At the r2SCAN level, a neutral Ni-site vacancy (site 2 of 3) in tetragonal FeNi7 (P4/mmm) (simulation box of 32 atoms) shows an average outward breathing displacement of the defect's nearest neighbours of -0.023 Å and a maximum host-atom displacement Δr_max of 0.071 Å.
At the PET-OMat-S (machine-learned potential) level, antiperovskite Fe3NiN shows a G_VRH of 42.40 GPa, a polycrystalline Young's modulus (Hill) of 114.6 GPa, an elastic stiffness c11 of 215.7 GPa, an elastic stiffness c12 of 85.28 GPa, an elastic stiffness c44 of 31.56 GPa and a Poisson's ratio from the Hill-averaged bulk and shear moduli of 0.352.